First-principles data

a-SiO2 with 4.1 OH/nm², reaction OH* + EtSH → SEt* + H2O (surface group's replacement), 1.45 nm² supercell by HSE06-D3(BJ)//r²SCAN+rVV10 (remark: not checked against measurements; one patch of a glass that a learned potential made) => activation energy with respect to the adsorbed reactant 1.96 eV, ETS relative to separated reactants 1.10 eV, reverse barrier from the adsorbed products 0.92 eV
2×1 reconstruction of the clean Si(001) surface, reaction GeH4(g) → GeH3* + H* (dissociative adsorption) at the two atoms of one dimer (bare Si and bare Si), 2.36 nm² supercell by r²SCAN+rVV10 (remark: this method missed its lab check on barriers) => activation energy with respect to the adsorbed reactant 0.32 eV, ETS relative to separated reactants -0.13 eV, reverse activation barrier Ea(rev) 2.23 eV
a-Si3N4 surface bearing 4.3 NH2 groups and 4.3 NH groups per nm², reaction N-H* + Ru(C6H6)(chd) → N-Ru(chd)(C6H6·H)* (Ru(C6H6)(chd) = (benzene)(1,3-cyclohexadiene)ruthenium), surface cell area 1.16 nm² by r²SCAN+rVV10 (remark: this method missed its lab check on barriers; a lower path may exist; its edge-sharing tetrahedra may be unusually reactive; one patch of a glass that a learned potential made; the slab has a lower form) => energy barrier with respect to the adsorbed state 1.92 eV, ETS relative to the separated reactants 1.01 eV
H-covered Si(001)-2×1, with its top three layers of Ge, reaction H* + H* → H2(g) (recombinative desorption) at the two atoms of one dimer (Ge-H and Ge-H), 2.36 nm² supercell by r²SCAN+rVV10 (remark: this method missed its lab check on barriers; a higher saddle may lie on the way; other bonds change too; the surface rearranged as it relaxed) => Ea 2.24 eV, reverse barrier from the adsorbed products 0.90 eV
bare TiN(100) surface, reaction Mo(C6H6)2 → C12H11Mo* + H* (by C-H scission, on the surface's metal atoms) at a full inhibitor layer of bis(dimethylamino)dimethylsilane (bound by SiMe2(NMe2)2 → SiC4H12N* + C2H6N*; 1.1 per nm²), surface cell area 1.78 nm² by rev-vdW-DF2//r²SCAN+rVV10 (remark: not checked against measurements; from a constrained structure, not a true saddle; its electronic state is in doubt) => energy barrier with respect to the adsorbed state 2.07 eV
pristine Mo(110), reaction MoO2Cl2 → MoO2Cl* + Cl* at a full inhibitor layer of methanethiol (bound by MeSH → CH3S* + ½ H2; 7.8 per nm²), surface cell area 1.54 nm² by rev-vdW-DF2//r²SCAN+rVV10 (remark: not checked against measurements; an inhibitor lifts off the surface, over an unknown barrier; an unconfirmed saddle; includes a rearrangement of the surface; the adsorbed precursor is ionized, so this holds only at about one per cell; the inhibitors move aside, over an unknown barrier) => energy barrier with respect to the adsorbed state 0.90 eV
H-covered InP(001)-2×2, reaction Zn(CH3)2(g) + H* → ZnCH3* + CH4(g) (exchange with a surface group; the molecule's C atom bonds to the surface group's H atom, and the rest of the molecule stays on the surface) at a surface P atom, one H on each dimer, 1.39 nm² cell by HSE06-D3(BJ)//r²SCAN+rVV10 (remark: not checked against measurements) => activation energy with respect to the adsorbed reactant 1.13 eV, ETS relative to separated reactants 0.43 eV, reverse barrier from the adsorbed products 1.94 eV, Ea,overall incl. desorption (largest energy increase from any state to a later one) 1.13 eV
pristine W(110), reaction Hf(OtBu)4 → C16H35HfO4* + H* (by C-H scission; Hf(OtBu)4 = tetrakis(tert-butoxo)hafnium) at a full inhibitor layer of 3-hexyne (bound by hexyne → C6H9* + ½ H2; 3.4 per nm²), less one molecule per cell,, surface cell area 1.48 nm² by rev-vdW-DF2//r²SCAN+rVV10 (remark: not checked against measurements; an unconfirmed saddle; its electronic state is in doubt) => energy barrier with respect to the adsorbed state 1.20 eV
amorphous Al2O3 with 7.2 OH per nm², reaction C4H11O3Si* + H* → Si(nBu)(OH)3 at a full inhibitor layer of butyltrihydroxysilane (bound by Si(nBu)(OH)3 + OH* → SiC4H11O3* + H2O; 3.6 per nm²), 1.11 nm² cell by r²SCAN+rVV10 (remark: this method missed its lab check on layers' densities and losses; one patch of a glass that a learned potential made; the slab has a lower form) => Ea 0.95 eV, reaction energy with products adsorbed 0.78 eV, reaction energy after desorption of the gaseous product 2.72 eV, E_des of the gaseous product 1.95 eV
Cu native-oxide surrogate, Cu2O(100) with 5.6 bridging OH per square nanometer, reaction C4H12NSi* + H2O → C4H13NOSi + H* at a full inhibitor layer of bis(dimethylamino)dimethylsilane (bound by SiMe2(NMe2)2 + H* → SiC4H12N* + C2H7N; 1.4 per nm²), surface cell area 1.43 nm² by optB88-vdW//r²SCAN+rVV10 (remark: r2SCAN+rVV10 missed its lab check on layers' densities and losses) => energy barrier with respect to the adsorbed state 1.73 eV, ETS relative to the separated reactants 1.14 eV, ΔE_rxn (separated reactants → adsorbed products) -0.15 eV, reaction energy to the fully separated products, referenced to the separated reactants 0.99 eV, E_des of the gaseous product 1.14 eV
pristine Co(0001), reaction Ru(EtCp)2 → C14H17Ru* + H* (by C-H scission; Ru(EtCp)2 = bis(ethylcyclopentadienyl)ruthenium), surface cell area 0.84 nm² by optB88-vdW//r²SCAN+rVV10 (remark: r2SCAN+rVV10 missed its lab check on barriers; a lower, reacted state exists; crowded by its periodic images; the saddle may be that of another motion) => energy barrier with respect to the adsorbed state 0.69 eV
hydroxylated bixbyite In2O3(111) surface with a bridging OH density of 3.4 nm⁻², reaction O-H* + Si2Cl6 → O-Si(SiCl3)Cl2* + HCl (first ligand exchange; SiCl3 = trichlorosilyl), 1.78 nm² supercell by rev-vdW-DF2//r²SCAN+rVV10 (remark: r2SCAN+rVV10 missed its lab check on barriers; other bonds change too) => activation energy with respect to the adsorbed reactant 0.50 eV, ETS relative to separated reactants -0.77 eV, Ea,overall incl. desorption (largest energy increase from any state to a later one) 0.50 eV
fluorinated monoclinic HfO2(-111), with 18.3 F per nm², ligand transfer F* + NbCl5 → Cl* + NbFCl4, which hands Cl to a top Hf atom (originally bonded to 5 F and 3 O), 1.31 nm² cell by HSE06-D3(BJ)//r²SCAN+rVV10 (remark: r2SCAN+rVV10 missed its lab check on barriers; a higher saddle may lie on the way; the starting site has a lower form; the surface is metastable, as it has a lower form) => reaction barrier with respect to the adsorbed reactant 0.73 eV, transition state energy with respect to the separated reactants -0.23 eV, reverse barrier from the adsorbed products 0.94 eV
hydrogen-terminated Si(001)-2×1 surface with SB steps in the rebonded configuration, reaction Cl(g) + H* → HCl(g) (abstraction by a radical) at a surface Si atom that is rebonded to a step, 4.73 nm² supercell by r²SCAN+rVV10 (remark: this method missed its lab check on barriers; no saddle was found; the barrier from the intact adsorbed state is unknown; the path is probably at a poor site) => activation barrier from the start of the path 0.00 eV, Ea,overall incl. desorption (largest energy increase from any state to a later one) 0.22 eV
hydrogen-passivated Ge(100)-2×1 surface with one hydrogen atom on each dimer atom, etch step (*Ge)2(*GeH)GeH + H2O(g) + H2O(g) → (*Ge)2(*GeH)Ge(OH) + H2(g) + H2O(g) (H2O replacing H, with a second H2O as the proton's relay), cell area 1.28 nm² by RPBE//r²SCAN+rVV10 (remark: r2SCAN+rVV10 missed its lab check on barriers) => reaction barrier measured from the adsorbed initial state 1.60 eV, TS energy relative to isolated reactants 1.69 eV, reverse barrier from the adsorbed products 1.60 eV, effective activation energy Ea,eff (largest rise from any state to any subsequent state, desorption included) 1.69 eV